DFT results

DFT-r2SCAN gives an O atom (bonded to 3 In; to 3 In and 1 Zn without the defect; 3.14 Å from the defect) at an O vacancy holding two H (charge +2; as one H on metal and a hydroxyl; the missing O was bonded to 2 Ga and 1 Zn; nearest metals Ga at 1.9 Å, Ga at 1.9 Å, Zn at 2.6 Å, In at 3.6 Å and Ga at 3.8 Å) in amorphous InGaZnO4 of low density (5.24 g/cm³) (remark: such values missed their lab check; a learned potential made the glass) a ¹⁷O quadrupolar coupling constant C_Q of 3.96 MHz and an EFG asymmetry parameter η of 0.84.